Computed values

Fr2KScCl6 (Fm-3m, No. 225), at the lattice parameters of Fr2KAlCl6 / DFT-HSE06 / average nearest-neighbor distance: 2.784 Å / ⟨d_NN⟩ (Sc site, 6-fold coordination): 2.468 Å
Hf3Pt (Cmcm, No. 63), at the lattice parameters of Hf3Co / DFT-r2SCAN / average nearest-neighbor distance: 2.687 Å / ⟨d_NN⟩ (Pt site, 6-fold coordination): 2.695 Å
LiLu2NbO6 (P2_1/c, No. 14), at the lattice parameters of LiLa2NbO6 / DFT-HSE06 / average nearest-neighbor distance: 2.063 Å / ⟨d_NN⟩ (Lu site, 8-fold coordination): 2.504 Å
RuAg2CuO4 (P2/m, No. 10), at the lattice parameters of FeAg2CuO4 / DFT-r2SCAN / average nearest-neighbor distance: 1.978 Å / ⟨d_NN⟩ (Ru site, 6-fold coordination): 1.968 Å
Ni5Co2Pt4 (Cm, No. 8), at the lattice parameters of Ni5Co2Cu4 / DFT-PBEsol / average nearest-neighbor distance: 2.379 Å / ⟨d_NN⟩ (Pt site, 12-fold coordination): 2.503 Å
γ-TiAl (P4/mmm), +4.5% shear strain between [110] and [001] / DFT-r2SCAN / average nearest-neighbor distance: 2.778 Å / smallest first-neighbour distance of titanium: 2.778 Å / maximum distance from Ti to its first-shell neighbors: 2.906 Å
BaCu2As2 (P4/nmm, No. 129), at the lattice parameters of BaCu2Sb2 / DFT-r2SCAN / average nearest-neighbor distance: 2.774 Å / mean first-shell distance ⟨R⟩ for the As site: 2.656 Å
15R-SiC, sheared by +2.25% between the [11-20] and [1-100] axes / DFT-r2SCAN / average nearest-neighbor distance: 1.876 Å / smallest first-neighbour distance of silicon: 1.875 Å / maximum distance from Si to its first-shell neighbors: 1.894 Å
Ca3Sc2O6 (I4/mmm), on the lattice of Sr3Sc2O6 / DFT-HSE06 / average nearest-neighbor distance: 2.132 Å / mean first-shell distance ⟨R⟩ for the Ca site: 2.547 Å
TaTiCu (P4/nmm, No. 129), at the lattice parameters of HfTiCu / DFT-r2SCAN / average nearest-neighbor distance: 2.732 Å / ⟨d_NN⟩ (Ta site, 13-fold coordination): 2.993 Å
gupeiite (Fe3Si), +2.4% axial strain along [001] at fixed cross-section / DFT-PBEsol / average nearest-neighbor distance: 2.413 Å / smallest first-neighbour distance of iron: 2.413 Å / maximum distance from Fe to its first-shell neighbors: 2.413 Å
NiRu6Al (P4/mmm, No. 123), at the lattice parameters of NiCu6Al / DFT-r2SCAN / average nearest-neighbor distance: 2.517 Å / ⟨d_NN⟩ (Ru site, 12-fold coordination): 2.539 Å
Ag7Bi3 (C2/m, No. 12), at the lattice parameters of Ag7In3 / DFT-r2SCAN / average nearest-neighbor distance: 2.884 Å / ⟨d_NN⟩ (Bi site, 12-fold coordination): 2.995 Å
CaRhO6Br (P312, No. 149), under biaxial strain of -2.4% in the (0001) plane / DFT-HSE06 (remark: doubtful: two programs disagree under PBEsol) / average nearest-neighbor distance: 1.870 Å
Sn2TeSe6 (P-31m, No. 162), at the lattice parameters of Sn2TeS6 / r2SCAN+D3(BJ) / average nearest-neighbor distance: 2.685 Å / ⟨d_NN⟩ (Se site, 3-fold coordination): 2.698 Å
La3RuPb (Pm-3m, No. 221), at the lattice parameters of La3RuSn / DFT-r2SCAN / average nearest-neighbor distance: 2.941 Å / ⟨d_NN⟩ (Pb site, 12-fold coordination): 3.841 Å
α-cristobalite SiO2 (P4_12_12, No. 92), sheared by +4.5% between the [001] and [100] axes / DFT-HSE06 / average nearest-neighbor distance: 1.607 Å / smallest first-neighbour distance of silicon: 1.601 Å / maximum distance from Si to its first-shell neighbors: 1.619 Å
Li2IrBr2Cl4 (P-1, No. 2), (001) biaxial strain, ε_∥ = +2%, ε_⊥ = 0 / r2SCAN+D3(BJ) / average nearest-neighbor distance: 2.404 Å / smallest first-neighbour distance of bromine: 2.461 Å / maximum distance from Br to its first-shell neighbors: 2.773 Å
MoMnAs (P4/nmm), +3% uniaxial strain along [100], other dimensions held / DFT-PBEsol / average nearest-neighbor distance: 2.533 Å / smallest first-neighbour distance of manganese: 2.478 Å / maximum distance from Mn to its first-shell neighbors: 2.802 Å
SrY4S5 (R-3m, No. 166), at the lattice parameters of SrY4Se5 / DFT-r2SCAN / average nearest-neighbor distance: 2.893 Å / ⟨d_NN⟩ (S site, 6-fold coordination): 2.928 Å
ZrSc2Pt3Hg3 (Amm2, No. 38), at the lattice parameters of ZrSc2Pt3Zn3 / DFT-r2SCAN / average nearest-neighbor distance: 2.674 Å / ⟨d_NN⟩ (Hg site, 4-fold coordination): 2.622 Å
K2HgSiSe4 (I-42m, No. 121), at the lattice parameters of K2HgGeSe4 / DFT-HSE06 / average nearest-neighbor distance: 2.622 Å / ⟨d_NN⟩ (Si site, 4-fold coordination): 2.299 Å
Ba2AgLiTe2F2 (P-4m2, No. 115), sheared by +6.75% between the [001] and [100] axes / DFT-r2SCAN / average nearest-neighbor distance: 2.715 Å / smallest first-neighbour distance of tellurium: 2.767 Å / maximum distance from Te to its first-shell neighbors: 2.924 Å
Na2LiFeH6 (P-3m1, No. 164), up-up-down spin configuration / DFT-PBEsol / average nearest-neighbor distance: 1.783 Å
PdNi5 (P-62m, No. 189), at the lattice parameters of MnNi5 / DFT-PBEsol / average nearest-neighbor distance: 2.440 Å / ⟨d_NN⟩ (Pd site, 12-fold coordination): 2.487 Å
Ga5PAs4 (R-3m), on the lattice of In5PAs4 / DFT-r2SCAN / average nearest-neighbor distance: 2.592 Å / ⟨d_NN⟩ (Ga site, 6-fold coordination): 2.858 Å
CdZnSe2 (P3m1), on the lattice of CdZnS2 / DFT-PBEsol / average nearest-neighbor distance: 2.396 Å / ⟨d_NN⟩ (Se site, 4-fold coordination): 2.430 Å
CaPtFeGe2 (I-4m2, No. 119), at the lattice parameters of CaCuFeGe2 / DFT-PBEsol / average nearest-neighbor distance: 2.552 Å / ⟨d_NN⟩ (Pt site, 4-fold coordination): 2.406 Å
Mg5Cd (Amm2, No. 38), at the lattice parameters of Mg5In / DFT-r2SCAN / average nearest-neighbor distance: 3.133 Å / ⟨d_NN⟩ (Cd site, 12-fold coordination): 3.161 Å
Mg2CdY3Cu3 (Amm2, No. 38), (001) biaxial strain, ε_∥ = -2.25%, ε_⊥ = 0 / DFT-r2SCAN / average nearest-neighbor distance: 2.769 Å / smallest first-neighbour distance of yttrium: 2.928 Å / maximum distance from Y to its first-shell neighbors: 3.317 Å
Ga2SeTe2 (R-3m, No. 166), at the lattice parameters of Sb2SeTe2 / rVV10 / average nearest-neighbor distance: 2.876 Å / ⟨d_NN⟩ (Ga site, 6-fold coordination): 2.945 Å
NaScTi2O6 (R3), on the lattice of NaScPb2O6 / DFT-PBEsol / average nearest-neighbor distance: 1.937 Å / ⟨d_NN⟩ (Ti site, 6-fold coordination): 2.148 Å